- hydrogen-covered germanium (110) surface, reaction GeH4(g) + H* → GeH3* + H2(g) (exchange with a surface group; the molecule's Ge atom gives one of its own H atoms to the leaving group, and takes the surface's) at a surface Ge atom, 1.36 nm² slab cell: rev-vdW-DF2//r²SCAN+rVV10 (remark: not checked against measurements) pre-reaction adsorption energy, negative when bound -0.14 eV, reaction energy with both reactants and products at infinite separation -0.40 eV, ΔE_rxn from the separated reactants to the adsorbed products, prior to desorption -0.45 eV, desorption energy of the gas-phase product 0.04 eV
- Cl-terminated Si(001)-(2×1) with one subsurface Ge atom directly below the reaction site, reaction H(g) + Cl* → HCl(g) (abstraction by a radical) at a surface Si atom, 2.36 nm² slab cell: HSE06-D3(BJ)//r²SCAN+rVV10 with a ωB97M-V cluster correction (remark: not checked against measurements) pre-reaction adsorption energy, negative when bound 0.02 eV, reaction energy with both reactants and products at infinite separation -0.27 eV, ΔE_rxn from the separated reactants to the adsorbed products, prior to desorption -0.48 eV, desorption energy of the gas-phase product 0.22 eV
- a-HfO₂ surface, no adsorbates, etch step *Hf + *OH + HBr(g) → *Hf-Br + H2O(g) (HBr turning OH into H2O; once the site has reacted with 1 HBr), lateral cell area of 1.19 nm²: ωB97M-V//r²SCAN+rVV10 (remark: not checked against measurements; one patch of a glass that a learned potential made) binding energy of the reactant on the surface before reaction (negative if bound) -0.68 eV, energy of the separated products relative to the separated reactants 0.86 eV, ΔE_rxn (separated reactants → separated products, most favourable site found) 0.40 eV, ΔE_rxn (separated reactants → adsorbed products, before desorption) 0.07 eV
- clean (101̄0) face of beta-Si₃N₄, etch step HCl(g) → Cl (on 1 Si) + H (on 1 N) (HCl splitting its H-Cl bond, starting over Si and N), periodic slab with a lateral area of 1.32 nm²: r²SCAN+rVV10 (remark: not checked against measurements) initial-state adsorption energy Ead (negative for binding) -0.66 eV
- CuCl(110), ligand transfer Cl* + CF3COOH → CF3COO* + HCl, which hands CF3COO to a top Cu atom (originally bonded to 3 Cl), 1.60 nm² cell: RPBE//r²SCAN+rVV10 (remark: not checked against measurements; the whole slab distorted, so it may not be the real surface) binding energy of the reactant on the surface before reaction (negative if bound) 0.17 eV, overall reaction energy for the lowest-energy surface structure found, separated reactants to separated products 1.01 eV
- Si(100)-(2×1), with one H on each dimer atom, reaction Si-H* + Hf(OMe)4 → Si-Hf(OMe)3* + MeOH (ligand exchange on a hydrogen-ended surface), 1.18 nm² cell: ωB97M-V//r²SCAN+rVV10 (remark: not checked against measurements) pre-reaction adsorption energy, negative when bound -0.57 eV, reaction energy with both reactants and products at infinite separation 0.74 eV, ΔE_rxn from the separated reactants to the adsorbed products, prior to desorption -0.10 eV, desorption energy of the gas-phase product 0.84 eV
- α-cristobalite SiO₂(101) surface with a single-silanol density of 4.9 nm⁻², reaction O-MoCl4* + SiH4 → O-MoHCl3* + SiH3Cl (ligand swap with a co-reactant; following O-H* + MoCl5 → O-MoCl4* + HCl; the grafted Mo is bonded to one O of the surface), 1.63 nm² slab cell: HSE06-D3(BJ)//r²SCAN+rVV10 with a ωB97M-V cluster correction (remark: not checked against measurements) pre-reaction adsorption energy, negative when bound -0.18 eV, reaction energy with both reactants and products at infinite separation -0.14 eV, ΔE_rxn from the separated reactants to the adsorbed products, prior to desorption -0.59 eV, desorption energy of the gas-phase product 0.45 eV
- H-covered AlN(0001) surface, reaction Mg(C5H5)2(g) + H* → MgC5H5* + C5H6(g) (exchange with a surface group; the molecule's C atom bonds to the surface group's H atom, and the rest of the molecule stays on the surface) at a surface Al atom, three out of four top-layer atoms carry H, 1.00 nm² simulation cell: rev-vdW-DF2//r²SCAN+rVV10 (remark: not checked against measurements) pre-reaction adsorption energy, negative when bound -1.57 eV
- (0001)-oriented GaN whose top Ga sites are 75% NH₂-covered and otherwise NH₃-covered, etch step *Ga + *NH2 + HF(g) → *Ga-F + NH3(g) (HF turning NH2 into NH3), lateral cell area of 1.05 nm²: rev-vdW-DF2//r²SCAN+rVV10 (remark: not checked against measurements; the polar slab has an unscreened field) binding energy of the reactant on the surface before reaction (negative if bound) -0.45 eV, energy of the separated products relative to the separated reactants -1.25 eV, ΔE_rxn (separated reactants → separated products, most favourable site found) -1.25 eV, ΔE_rxn (separated reactants → adsorbed products, before desorption) 0.06 eV
- (2×1) oxygen-covered Mo(110) surface at half-monolayer coverage in threefold sites, reaction ZnEt2 → ZnEt* + Et* (dissociative adsorption), 1.12 nm² slab cell: rev-vdW-DF2//r²SCAN+rVV10 (remark: not checked against measurements) pre-reaction adsorption energy, negative when bound -0.97 eV, E_rxn (product vs. separated reactants) -1.62 eV
- clean GaAs(001)(2×4)-β2, reaction PH3(g) → PH2* + H* (dissociative adsorption) at the two atoms of one dimer (bare As and bare As), topmost dimer, cell area 2.55 nm²: ωB97M-V//r²SCAN+rVV10 (remark: not checked against measurements) pre-reaction adsorption energy, negative when bound -0.77 eV, E_rxn (product vs. separated reactants) 0.31 eV
- clean m-ZrO₂(1̄11), etch step *ZrF + HF(g) → *ZrF-F + H (on 1 O) (HF splitting its H-F bond; once the site has reacted with 1 HF), lateral cell area of 1.33 nm²: r²SCAN+rVV10 (remark: not checked against measurements) binding energy of the reactant on the surface before reaction (negative if bound) -1.24 eV, product energy with respect to the separated reactants -1.56 eV
- H-terminated Si(001)-(2×1), reaction Cl(g) + H* → HCl(g) (abstraction by a radical) at a surface Si atom, 2.36 nm² slab cell: RPBE//r²SCAN+rVV10 (remark: not checked against measurements; an electron probably moves on adsorption; other bonds change too; the surface has already gained unpaired spins) pre-reaction adsorption energy, negative when bound -1.28 eV
- GaF₃(011̄2) slab at its fivefold-coordinated site, ligand transfer F* + AlCl(CH3)2 → Cl* + AlF(CH3)2, which hands Cl to a top Ga atom (originally bonded to 5 F), lateral cell area of 2.01 nm²: RPBE//r²SCAN+rVV10 (remark: not checked against measurements) binding energy of the reactant on the surface before reaction (negative if bound) -1.06 eV
- fluorinated anatase TiO2(101), with 5.2 terminal F and 5.2 bridging F per nm², etch step *TiF2 + HF(g) → *TiF2-F + H (on 1 F) (HF splitting its H-F bond), periodic slab with a lateral area of 1.16 nm²: HSE06-D3(BJ)//r²SCAN+rVV10 (remark: not checked against measurements) initial-state adsorption energy Ead (negative for binding) -0.20 eV, energy of the same dissociation (from the separated reactants to its lowest product found, which may be bonded otherwise than in the equation) 0.70 eV
- stepped 4H-SiC(0001) surface with bilayer steps, H-terminated except at the reaction site, reaction H(g) + CH3* → CH2* + H2(g) (abstraction by a radical) at a surface C atom at a step's edge, next to an H-covered C atom, in-plane cell area 2.62 nm²: rev-vdW-DF2//r²SCAN+rVV10 (remark: not checked against measurements) pre-reaction adsorption energy, negative when bound -0.07 eV, reaction energy with both reactants and products at infinite separation -0.57 eV, ΔE_rxn from the separated reactants to the adsorbed products, prior to desorption -0.60 eV, desorption energy of the gas-phase product 0.03 eV
- hydroxylated rutile-SnO₂(110) carrying 4.7 terminal OH nm⁻² and 4.7 bridging OH nm⁻², reaction O-Sn(NMe2)3* + H2O → O-Sn(NMe2)2(OH)* + HNMe2 (co-reactant's ligand exchange; following O-H* + Sn(NMe2)4 → O-Sn(NMe2)3* + HNMe2; the grafted Sn is bonded to one O and one OH of the surface), 1.29 nm² slab cell: r²SCAN+rVV10 (remark: not checked against measurements; sensitive to the slab's thickness) pre-reaction adsorption energy, negative when bound -0.82 eV, reaction energy ΔE, separated reactants → separated products, at the most favorable site found -0.54 eV, ΔE_rxn from the separated reactants to the adsorbed products, prior to desorption -0.44 eV
- HfF4(100), ligand transfer F* + SOCl2 → Cl* + SOFCl, which hands Cl to a top Hf atom (originally bonded to 6 F), 1.52 nm² cell: ωB97M-V//r²SCAN+rVV10 (remark: not checked against measurements) binding energy of the reactant on the surface before reaction (negative if bound) -1.33 eV, energy of the separated products relative to the separated reactants 0.07 eV, ΔE_rxn (separated reactants → adsorbed products, before desorption) -0.41 eV, desorption energy of the volatile product 0.47 eV
- α-Al₂O₃(0001) slab with a fluorinated surface holding 15.3 F per nm², ligand transfer F* + AlCl(CH3)2 → Cl* + AlF(CH3)2, which hands Cl to a top Al atom (originally bonded to 3 O and 3 F; already with 1 Cl in place of as many F), lateral cell area of 1.37 nm²: rev-vdW-DF2//r²SCAN+rVV10 (remark: not checked against measurements) binding energy of the reactant on the surface before reaction (negative if bound) -0.35 eV, overall reaction energy for the lowest-energy surface structure found, separated reactants to separated products 1.03 eV
- OH-terminated β-Ga₂O₃(010) with 5.8 terminal OH/nm² plus 5.8 bridging OH/nm², reaction O-H* + HfCl4 → O-HfCl3* + HCl (first ligand exchange), 1.37 nm² slab cell: ωB97M-V//r²SCAN+rVV10 (remark: not checked against measurements) pre-reaction adsorption energy, negative when bound -2.67 eV, reaction energy with both reactants and products at infinite separation -0.90 eV, reaction energy ΔE, separated reactants → separated products, at the most favorable site found -2.28 eV, ΔE_rxn from the separated reactants to the adsorbed products, prior to desorption -1.06 eV, desorption energy of the gas-phase product 0.15 eV
- bare Ru(0001), reaction Ru(dmbd)(CO)3 → C9H9O3Ru* + H* (dissociative adsorption; dmbd = 2,3-dimethylbutadiene), 1.01 nm² cell: RPBE//r²SCAN+rVV10 (remark: not checked against measurements) pre-reaction adsorption energy, negative when bound -0.71 eV